{"compound": "CaPd4O8", "space_group": "R-3m", "system": "on the lattice of BaPd4O8", "method": "HISS+SOC", "remark": "doubtful", "theoretical smallest direct gap [eV]": 1.634}
{"compound": "Cu2SiS2Te", "space_group": "Imm2", "system": "same cell size and shape as Cu2GeS2Te", "method": "PET-OMAD-S (machine-learned potential)", "shear modulus (Hill average) [GPa]": 32.39, "Young's modulus (Hill average) [GPa]": 83.00, "Poisson's ratio (Hill average)": 0.281, "longitudinal speed of sound in a polycrystal [km/s]": 4.748, "transverse speed of sound in a polycrystal [km/s]": 2.619, "elastic Debye temperature [K]": 318.4}
{"compound": "Sc5RuAg4", "space_group": "P4/mmm", "method": "GGA-PBEsol", "density of states within about 0.2 eV of the Fermi level [states/eV per atom]": 0.810, "shear modulus (Hill average) [GPa]": 40.36, "Young's modulus (Hill average) [GPa]": 107.0, "elastic constant C11 [GPa]": 153.8, "elastic constant C12 [GPa]": 73.53, "elastic constant C13 [GPa]": 83.76}
{"compound": "C15 TiCr2", "system": "at 12 GPa", "method": "optB88-vdW", "density of states within about 0.2 eV of the Fermi level [states/eV per atom]": 0.556}
{"compound": "Nb6Cr2Sn", "space_group": "Imm2", "system": "-3% biaxial strain in the (001) plane", "method": "GGA-PBEsol", "volume [Å³ per atom]": 16}
{"compound": "ErOH", "space_group": "F-43m", "method": "HSEsol", "remark": "doubtful", "mean electron effective mass [electron masses]": 4.51}
{"compound": "rock-salt SrO", "space_group": "Fm-3m", "method": "GGA-PBEsol", "elastic Debye temperature [K]": 439.7, "measured": "Debye temperature = 437.8 K (rock salt, 298 K, from elastic constants, Hill average of single-crystal elastic constants, ultrasonic pulse)"}
{"compound": "1T-Sc2CCl2", "method": "TASK", "remark": "doubtful", "hole mass (harmonic mean over directions) [m_e]": 1.117}
{"compound": "Pd2GeS6", "space_group": "C2/m", "method": "HSE06+D3(BJ)", "theoretical smallest direct gap [eV]": 1.381}
{"compound": "Co2PtNi", "space_group": "P4/mmm", "system": "under biaxial strain of -0.8% in the (001) plane", "method": "PET-OMat-S (machine-learned potential)", "energy relative to the unstrained cell [meV/atom]": 1.489, "mean in-plane stress, positive in tension [GPa]": -2.489}
{"compound": "Mg3Cd2HgTe6", "space_group": "Cm", "system": "+1.5% uniaxial strain along [100]", "method": "vdW-DF2", "theoretical band gap [eV]": 0.8}
{"compound": "Sr2Au10AlGa", "space_group": "P-4m2", "method": "r²SCAN", "volume [Å³ per atom]": 20}